formula  symmetry  method  result
intermetallic Ta$_2$V$_3$Ni  R$\bar{3}$m  DFT (r2SCAN)  resistivity from phonons at 300 K (in the basal plane) 56.73 μΩ cm; resistivity from phonons at 300 K (along c) 59.48 μΩ cm; electron-phonon coupling constant λ 0.632; electrons' mean free path at 300 K 1.989 nm
Na$_4$AgCl$_5$ (sodium silver chloride)  R$\bar{3}$m  WC  calculated band gap 2.89 eV